Calculated properties

## orthorhombic Mn₆FeCo₅ (Immm)
r2SCAN results
remark: doubtful: it includes the strain energy of another functional's geometry
energy of formation: -0.08 eV/atom

## rhombohedral AlB₃N₄ (R3m)
RPA@r2SCAN results
energy of formation: -1.07 eV/atom

## rhombohedral Cs₄CdIn₂Cl₁₂ (R3̄m)
HSE06 results
energy of formation: -1.64 eV/atom

## tetragonal Sr₄PbS₅ (I4/mmm)
LAK results
remark: doubtful: it includes the strain energy of another functional's geometry
energy of formation: -2.15 eV/atom